Calculations on Cu$_2$O:Mg (N_Mg = 10^19.85 cm⁻³, T$_{growth}$ = 835 °C, anion share = 1) with VASP (PBEsol) yield an acceptor ionisation energy of 0.145 eV.

Calculations on GeO2, doped with 10^18 cm⁻³ Ga, grown at 1000 °C with anion share 1 and 10^0 bar of hydrogen with VASP (PBEsol with hybrid band edges) (remark: hydrogen from H2 or its compound with the anion, whichever gives it the lower chemical potential) yield an acceptor ionisation energy of 0.178 eV.